DFT results

We ran r2SCAN meta-GGA on Ba7Sc7F34 (space group C2/m, No. 12) and found that its avg. Bader vol. (Ba) is 24.1 Å³, its avg. Bader vol. (Sc) is 8.5 Å³ and its avg. Bader vol. (F) is 15.6 Å³. When C7H7N3O3 (space group Pmn21) is calculated with r2SCAN+rVV10, the avg. Bader vol. (C) is 10.0 Å³, the avg. Bader vol. (H) is 5.0 Å³, the avg. Bader vol. (O) is 16.0 Å³ and the avg. Bader vol. (N) is 12.3 Å³. We ran r2SCAN meta-GGA on TiCr2Ni9 (space group P4/mmm, No. 123) and found that its avg. Bader vol. (Ti) is 8.7 Å³, its avg. Bader vol. (Cr) is 9.8 Å³ and its avg. Bader vol. (Ni) is 11.7 Å³. When Hf2Fe3Sn (space group P6_3/mmc, No. 194) is calculated with r2SCAN meta-GGA, the avg. Bader vol. (Hf) is 15.2 Å³, the avg. Bader vol. (Fe) is 15.1 Å³ and the avg. Bader vol. (Sn) is 20.8 Å³. When RbCaScCl6 (space group P-31c) is calculated with r2SCAN+rVV10, the avg. Bader vol. (Rb) is 29.0 Å³, the avg. Bader vol. (Ca) is 13.1 Å³, the avg. Bader vol. (Sc) is 9.6 Å³ and the avg. Bader vol. (Cl) is 35.3 Å³. When Ba5PdAg2O (space group Cmc2_1, No. 36) is calculated with r2SCAN meta-GGA, the avg. Bader vol. (Ba) is 34.3 Å³, the avg. Bader vol. (Pd) is 42.7 Å³, the avg. Bader vol. (Ag) is 49.5 Å³ and the avg. Bader vol. (O) is 19.3 Å³. We ran r2SCAN meta-GGA on Na3RuO5 (space group P3_121, No. 152) and found that its avg. Bader vol. (Na) is 8.4 Å³, its avg. Bader vol. (Ru) is 10.4 Å³ and its avg. Bader vol. (O) is 16.1 Å³. When C7H10ClN (space group Pca2_1, No. 29) is calculated with r2SCAN+rVV10, the avg. Bader vol. (C) is 10.6 Å³, the avg. Bader vol. (H) is 5.3 Å³, the avg. Bader vol. (N) is 13.5 Å³ and the avg. Bader vol. (Cl) is 34.0 Å³. When Mn3FeRh12 (space group P4/mmm, No. 123) is calculated with r2SCAN meta-GGA, the avg. Bader vol. (Mn) is 9.8 Å³, the avg. Bader vol. (Fe) is 9.8 Å³ and the avg. Bader vol. (Rh) is 14.9 Å³. We ran r2SCAN+rVV10 on TlTe (space group I4/mcm) and found that its avg. Bader vol. (Tl) is 29.3 Å³ and its avg. Bader vol. (Te) is 35.9 Å³. We ran r2SCAN+rVV10 on SnO (space group Pca21) and found that its avg. Bader vol. (Sn) is 24.1 Å³ and its avg. Bader vol. (O) is 13.9 Å³. We ran r2SCAN meta-GGA on SrMg3Pt2 (space group C2/m) and found that its avg. Bader vol. (Sr) is 19.9 Å³, its avg. Bader vol. (Mg) is 7.3 Å³ and its avg. Bader vol. (Pt) is 43.9 Å³. We ran r2SCAN meta-GGA on Zr3Fe8Ga (space group R3m) and found that its avg. Bader vol. (Zr) is 14.1 Å³, its avg. Bader vol. (Fe) is 14.2 Å³ and its avg. Bader vol. (Ga) is 16.3 Å³. We ran r2SCAN meta-GGA on Ca2(O2)F2 (space group C2/m) and found that its avg. Bader vol. (Ca) is 11.5 Å³, its avg. Bader vol. (O) is 12.2 Å³ and its avg. Bader vol. (F) is 14.9 Å³. When RbBaGaF6 (space group P-31c, No. 163) is calculated with r2SCAN meta-GGA, the avg. Bader vol. (Rb) is 26.5 Å³, the avg. Bader vol. (Ba) is 27.0 Å³, the avg. Bader vol. (Ga) is 6.5 Å³ and the avg. Bader vol. (F) is 15.7 Å³. We ran r2SCAN+rVV10 on Cs2OsCl2F4 (space group Fmmm, No. 69) and found that its avg. Bader vol. (Cs) is 34.1 Å³, its avg. Bader vol. (Os) is 12.3 Å³, its avg. Bader vol. (Cl) is 28.9 Å³ and its avg. Bader vol. (F) is 15.3 Å³. We ran r2SCAN+rVV10 on C5H3Br2N (space group Pnma) and found that its avg. Bader vol. (C) is 9.8 Å³, its avg. Bader vol. (H) is 5.8 Å³, its avg. Bader vol. (N) is 14.6 Å³ and its avg. Bader vol. (Br) is 35.9 Å³. When Sr4BiI5 (space group C2/m, No. 12) is calculated with r2SCAN+rVV10, the avg. Bader vol. (Sr) is 21.1 Å³, the avg. Bader vol. (Bi) is 58.2 Å³ and the avg. Bader vol. (I) is 57.5 Å³. We ran r2SCAN+rVV10 on Fr2YInCl6 (space group Fm-3m, No. 225) and found that its avg. Bader vol. (Fr) is 47.2 Å³, its avg. Bader vol. (Y) is 13.6 Å³, its avg. Bader vol. (In) is 27.2 Å³ and its avg. Bader vol. (Cl) is 35.8 Å³. When Ca3Y2ScSe6 (space group C2/m, No. 12) is calculated with r2SCAN meta-GGA, the avg. Bader vol. (Ca) is 13.7 Å³, the avg. Bader vol. (Y) is 16.0 Å³, the avg. Bader vol. (Sc) is 12.4 Å³ and the avg. Bader vol. (Se) is 34.1 Å³. When LiCr3O8 (space group C2/m, No. 12) is calculated with r2SCAN+U, the avg. Bader vol. (Li) is 3.2 Å³, the avg. Bader vol. (Cr) is 7.3 Å³ and the avg. Bader vol. (O) is 14.4 Å³. We ran r2SCAN meta-GGA on Ni3AgZn4 (space group R-3m, No. 166) and found that its avg. Bader vol. (Ni) is 12.6 Å³, its avg. Bader vol. (Ag) is 16.0 Å³ and its avg. Bader vol. (Zn) is 11.6 Å³. When Ba3Tm2ReO9 (space group P-3m1, No. 164) is calculated with r2SCAN meta-GGA, the avg. Bader vol. (Ba) is 23.0 Å³, the avg. Bader vol. (Tm) is 11.8 Å³, the avg. Bader vol. (Re) is 9.2 Å³ and the avg. Bader vol. (O) is 13.7 Å³. When RbLiTiS3 (space group C2/c, No. 15) is calculated with r2SCAN meta-GGA, the avg. Bader vol. (Rb) is 26.8 Å³, the avg. Bader vol. (Li) is 3.8 Å³, the avg. Bader vol. (Ti) is 9.6 Å³ and the avg. Bader vol. (S) is 32.7 Å³. When Rb2PbAs2O7 (space group C2/c) is calculated with r2SCAN meta-GGA, the avg. Bader vol. (Rb) is 25.9 Å³, the avg. Bader vol. (Pb) is 22.4 Å³, the avg. Bader vol. (As) is 8.2 Å³ and the avg. Bader vol. (O) is 17.4 Å³. We ran r2SCAN meta-GGA on Mg6RhAu3 (space group P21/m) and found that its avg. Bader vol. (Mg) is 6.1 Å³, its avg. Bader vol. (Rh) is 36.9 Å³ and its avg. Bader vol. (Au) is 33.7 Å³. We ran r2SCAN+U on Ti6O7 (space group P-1) and found that its avg. Bader vol. (Ti) is 9.5 Å³ and its avg. Bader vol. (O) is 12.2 Å³. We ran r2SCAN+rVV10 on Sr3S2I2 (space group C2/m, No. 12) and found that its avg. Bader vol. (Sr) is 19.8 Å³, its avg. Bader vol. (S) is 39.3 Å³ and its avg. Bader vol. (I) is 53.6 Å³. We ran r2SCAN+rVV10 on CsTiSeS2 (space group P-1) and found that its avg. Bader vol. (Cs) is 38.6 Å³, its avg. Bader vol. (Ti) is 9.7 Å³, its avg. Bader vol. (Se) is 33.6 Å³ and its avg. Bader vol. (S) is 33.1 Å³. We ran r2SCAN meta-GGA on Sr3TiNb4O15 (space group Pc) and found that its avg. Bader vol. (Sr) is 16.9 Å³, its avg. Bader vol. (Ti) is 6.9 Å³, its avg. Bader vol. (Nb) is 9.1 Å³ and its avg. Bader vol. (O) is 14.3 Å³. We ran r2SCAN meta-GGA on Fe6GeSi (space group P4/mmm) and found that its avg. Bader vol. (Fe) is 11.1 Å³, its avg. Bader vol. (Ge) is 15.0 Å³ and its avg. Bader vol. (Si) is 13.9 Å³. We ran r2SCAN meta-GGA on RhZnGa (space group Pmmm, No. 47) and found that its avg. Bader vol. (Rh) is 18.7 Å³, its avg. Bader vol. (Zn) is 15.4 Å³ and its avg. Bader vol. (Ga) is 15.9 Å³.